Computed values

[MACE-MPA-0 (machine-learned potential)] YAu5 [F-43m]: bulk modulus = 110 GPa
[GGA-PBEsol] YNbSn [P4/nmm]: density of states within about 0.2 eV of the Fermi level = 1.094 states/eV per atom, Drude plasma energy (mean over directions) = 3.262 eV, Drude plasma energy (in the basal plane) = 3.378 eV, Drude plasma energy (along c) = 3.016 eV, resistivity times mean free path, ρλ (mean over directions) = 12.30 10⁻¹⁶ Ω m², resistivity times mean free path, ρλ (in the basal plane) = 12.14 10⁻¹⁶ Ω m²
[GGA-PBEsol] Sc8S5O7 [C2]: calculated smallest direct gap = 1.541 eV
[HSE] Sc3GeSe2 [Immm], +3% uniaxial strain along [100]: lowest optical phonon at the zone centre (negative if imaginary) = 108.6 cm⁻¹